Calculated properties

molybdenum (110) surface, bare before adsorption, with 10.7 × 10¹⁴ Br atoms/cm² adsorbed, surface unit cell of 0.84 nm² by rev-vdW-DF2//r²SCAN+rVV10 (remark: r2SCAN+rVV10 missed its lab check on level shifts) => φ 5.13 eV, change in surface work function compared with the surface before modification 0.35 eV